Calculated properties

transition-state theory on RPBE with r²SCAN+rVV10's prefactor run on a single Bi adatom at a close-packed step of Ir(100) (remark: the same calculation in r2SCAN+rVV10 missed its lab check on barriers) finished: intralayer hop rate per path on the terrace, 25 °C = 0.0098 s⁻¹, intralayer hop rate per path on the terrace, 100 °C = 7.2 s⁻¹, intralayer hop rate per path on the terrace, 250 °C = 13000 s⁻¹, intralayer hop rate per path on the terrace, 400 °C = 850000 s⁻¹
binary-encounter-Bethe (BEB) theory on G0W0 levels//ωB97X-D3(BJ) run on gaseous Si(nPr)Cl3, name: trichloro(propyl)silane (remark: this method missed its lab check) finished: peak total electron-impact ionisation cross-section = 21.4 Å²
r²SCAN run on amorphous gallium zinc oxide with an atomic Ga:Zn ratio of 1:1, O atom (bonded to 3 Ga at 1.87 to 1.94 Å), defect-free, quenched sample 4 (remark: such values missed their lab check; a learned potential made the glass) finished: C_Q(¹⁷O) = 5.28 MHz, quadrupolar asymmetry = 0.25
r²SCAN+rVV10//rev-vdW-DF2 run on CH3CH2OH* → CH2CH2OH* + H* on Ru(0001) with 1.3 1,5-cyclooctadiene molecules per nm² preadsorbed, 1.59 nm² cell, cod: 1,5-cyclooctadiene (remark: not checked against measurements) finished: reaction energy for separately adsorbed reactants and products = -0.30 eV
r²SCAN + T-matrix and Boltzmann transport run on zinc-blende silicon carbide, lead-on-carbon substitution, charge +3, 3 unpaired electrons, no free-carrier scattering, 1e20 defects/cm³ (remark: this method missed its lab check on dopants that give free carriers; the defect's scattering is probably a little low; leaves out scattering by the defect's spin or reorientation) finished: κ_ph at 300 K for a 20 nm phonon-boundary scattering length = 27.7 W/(m·K), κ_ph at 300 K for a 100 nm phonon-boundary scattering length = 58.8 W/(m·K), κ_ph at 300 K for a 1000 nm phonon-boundary scattering length = 93.5 W/(m·K)
r²SCAN molecular dynamics run on bare MgO(100), one impact of a neutral 50 eV Ar atom, incident along the normal, aimed at a point 0.1 Å from the middle of the widest gap between the top atoms, on a line that passes 1.40 Å from O at the top and 1.45 Å from Mg at the top, slab at 0 K, depths below the host's highest atom, negative above it (remark: one trajectory, not a mean) finished: distance between the projectile and the closest atom at time 22.9 fs = 1.67 Å, distance between the projectile and the closest atom at time 30 fs = 1.89 Å, distance between the projectile and the closest atom at time 109.2 fs = 2.14 Å, distance between the projectile and the closest atom at time 213.6 fs = 2.18 Å, distance between the projectile and the closest atom at time 360.5 fs = 2.37 Å, distance between the projectile and the closest atom at time 486.5 fs = 2.29 Å
rev-vdW-DF2 run on AlH(CH3)2 adsorbed on Al/Rh-terminated RhAl(110) precovered with 3.0 CH2CHCH2 per nm², 1.01 nm² cell (remark: this method missed its lab check on clean surfaces; a bond is so stretched that an adsorbate may be little more than its pieces) finished: ΔE_ads relative to the clean surface (positive = weaker adsorption) = 0.04 eV
r²SCAN on r²SCAN+rVV10 geometries run on bare GaN(10-10), F atom (in C5HF6O2; bonded to C; F-C 1.31 Å; one of 2 alike) of reacted hexafluoroacetylacetone (enol) (split into C5HF6O2 (on Ga and N) and H (on N)), coverage 1.01 per nm² (remark: other products may be lower) finished: ground-state q_Bader(F) = -0.65 e, F Bader charge (core-hole state, incl. hole charge) = 0.07 e, Bader electrons gained by the adsorbate upon core-hole creation (overestimates the charge transfer) = 0.18, max–min spread in initial-state F 1s chemical shifts among like atoms = 0.16 eV
HSE06-D3(BJ)//r²SCAN+rVV10 run on ZnF2(110) with a single extra ZnF2 formula unit, reaction Zn(OCH3)* + F* + CH3OH(g) → Zn(OCH3)2* + HF(g) at the added Zn atom (originally bonded to 5 F), 1.65 nm² cell (remark: not checked against measurements) finished: reaction energy ΔE for taking up the ligand = 0.15 eV
rev-vdW-DF2 run on reaction Pt(CH2CHCH2)2* → Pt(CH2CHCH2)(CH2CHCH)* + H* on Si-terminated PtSi(011) (axes b < a < c) precovered with 3.8 CH2CHCH2 per nm², 1.58 nm² cell (remark: this method missed its lab check on clean surfaces' barriers; the layer rearranges into a higher form than its reference, and a lower one may exist; any barrier to entering the layer is left out) finished: E_TS relative to the gas-phase reactant = -0.64 eV
RPBE on r²SCAN geometries run on tantalum nitride (P-62m, No. 189), palladium-on-tantalum substitution, the lowest of the inequivalent sites (remark: not checked against measurements; may not be converged with the cell's size) finished: solution energy of Pd relative to bulk Pd and bulk Ta = 3.45 eV
r²SCAN ΔSCF on r²SCAN+rVV10 geometries run on uncovered (110) face of tantalum, Mo atom (in C5MoO5; bonded to 5 C, and to 2 Ta of the surface) of the adsorbed product of the step Mo(CO)6 → Mo(CO)5* + CO*, coverage 0.81 per nm² (remark: its lab check passed, but had no case like this; its calibration, in a metal, may not carry over; the product may have lower forms; less sure for a transition metal in a compound) finished: Mo 3d5/2 BE (vs. E_F, one-point calibration to experiment) = 227.88 eV
BEEF-vdW on rev-vdW-DF2 geometries run on pristine (110) face of RuO2, ordered monolayer of the thiol C6H6S (R-SH → RS* + H*, R = phenyl, H* on a surface anion), 5.1 molecules per nm², 2 per cell (remark: not checked against measurements; r2SCAN+rVV10's magnetism here may be an artefact; without spin, though the layer may be magnetic) finished: average reaction energy per adsorbate (uncoated surface and gas as reference, negative = favourable) = -1.27 eV
optB88-vdW//rev-vdW-DF2 run on Al(CH3)3* dissociation to Al(CH3)2* + CH3* on CH3-precovered Rh(211) (7.5 CH3 nm⁻²), 1.07 nm² cell (remark: the same calculation in rev-vdW-DF2 missed its lab check on clean surfaces' barriers; the layer rearranges into a higher form than its reference, and a lower one may exist) finished: E_TS relative to the gas-phase reactant = 0.63 eV
r²SCAN run on cobalt disilicide (Fm-3m, No. 225), additional atom of gallium, having taken the site of one Co, which it pushed off (remark: not checked against measurements; probably only metastable against splitting into two defects) finished: relative formation energy of Ga (most stable site = 0) under extreme Co-rich conditions, at which a native defect forms at no energy cost = 1.24 eV, relative formation energy of Ga (most stable site = 0) under extreme Si-rich conditions, at which a native defect forms at no energy cost = 1.15 eV, defect formation energy relative to the lowest-energy Ga site, with chemical potentials halfway between their extremes = 1.01 eV
ωB97M-V//ωB97X-D3(BJ) run on gaseous Fe(chd)(CO)3⁺, cation of: tricarbonyl(1,3-cyclohexadiene)iron finished: multiplicity of the most stable spin state = 2
r²SCAN molecular dynamics run on fluorinated anatase TiO2(001), with 4.7 terminal F per nm², recoil ejection of TiF from the surface, kick along the outward normal to the group TiF as a whole, which has 4 Ti-O bonds to the surface and whose Ti lies 1.45 Å below the highest atom, 1.28 nm² cell at 0 K, one trajectory after a recoil of 15.42 eV, the departing fragment being the kicked atoms with any ligands that hung on them, less any that have broken away finished: departing fragment's kinetic energy normal to the surface at 94.18 fs = 2.65 eV, departing fragment's kinetic energy normal to the surface at 111.55 fs = 2.82 eV, departing fragment's kinetic energy normal to the surface at 131.7 fs = 1.71 eV
GGA-PBEsol run on amorphous SiO2 with 4.1 OH/nm², band of the antisymmetric Si-O stretch of OH bonded to Si (mixed with the Si-O stretch of O bonded to Hf and Si; 2 modes per cell) at the reacting site before the step O-H* + (O)2Hf(NEtMe)2* → (O)3Hf(NEtMe)* + HNEtMe (earlier: Hf(NEtMe)4 binds at O-H and loses NEtMe as HNEtMe, then the grafted group loses NEtMe as HNEtMe to another O-H), 1.5 nm² cell (remark: not checked against measurements; one small patch, and a learned potential made the glass) finished: absolute IR intensity A per cell (E-field perpendicular to the surface) = 330 km/mol
binary-encounter-Bethe (BEB) theory on Hartree-Fock orbitals with an ωB97M-V threshold run on gaseous CrCp(CO)(NO), name: carbonyl(cyclopentadienyl)(nitrosyl)chromium (remark: not checked against measurements; its ionization threshold is unsure; spin-contaminated) finished: total cross section for ionization by electron impact at 8 eV = 0.0504 Å², total cross section for ionization by electron impact at 10 eV = 0.479 Å², total cross section for ionization by electron impact at 12 eV = 1.33 Å², total cross section for ionization by electron impact at 15 eV = 2.67 Å², total cross section for ionization by electron impact at 20 eV = 5.77 Å², total cross section for ionization by electron impact at 30 eV = 11.4 Å²
DD-r²SCAN run on cubic indium(III) oxide, pair made of an indium vacancy defect and a gallium-on-indium substitution, on the In site with 6 O neighbours at a mean 2.19 Å and the In site with 6 O neighbours at a mean 2.19 Å, net spin 3 μB at charge +2 and 2 μB at charge +1 (remark: the same atoms are lower as another defect; such values missed their lab check) finished: vertical optical emission energy, conduction band to defect, charge +2 before capture = 1.24 eV, vertical optical transition energy for electron ionization at q = +1 = 3.49 eV
rev-vdW-DF2 run on AlH2(dmap) adsorbed on Al-terminated NiAl(100), dmap: 1-dimethylamino-2-propoxide (remark: this method missed its lab check on binding energies) finished: adsorption free energy in the harmonic approximation at 200 °C and 10 Pa = -1.75 eV, adsorption free energy in the harmonic approximation at 300 °C and 10 Pa = -1.45 eV, adsorption free energy in the harmonic approximation at 400 °C and 10 Pa = -1.15 eV
B2GP-PLYP-D3(BJ)//ωB97X-D3(BJ) run on gaseous Ni(OH)(dmamp), name: (1-dimethylamino-2-methyl-2-propoxo)(hydroxo)nickel (remark: the singlet is spin-contaminated, so the true gap is probably about twice this) finished: singlet–triplet electronic energy gap (E_S − E_T) = 0.57 eV
r²SCAN+rVV10 run on Bi6 cluster adsorbed on clean ZrN(100), lowest form found, unreacted with the surface (remark: this method missed its lab check; the flat form isn't level) finished: binding energy per atom relative to isolated adatoms (positive = bound) = -0.06 eV, cohesive energy per atom of the adsorbed cluster, including its bonding to the surface, vs. free atoms (positive = bound) = 2.93 eV, energy to split into supported clusters of 4 and 2 atoms = -0.02 eV, energy to split into supported clusters of 3 and 3 atoms = 0.11 eV
B3LYP-D4/C-PCM run on wet chemical oxidation of the Si-Ge bond in SiGe (cluster model SiH2(GeH3)-GeH3) by aqueous HOCl, 3 further explicit waters, etchant at 1 mol/L, one-step oxidation (remark: this method missed its lab check; only the oxidant's O transfer was searched, and its Cl transfer may be much faster; ωB97M-V's barriers for Ge and SiGe are far above those from measured etch rates) finished: ΔG(lower → upper point) at T = 25 °C using the barrier-determining pair from ωB97M-V = 91.2 kJ mol⁻¹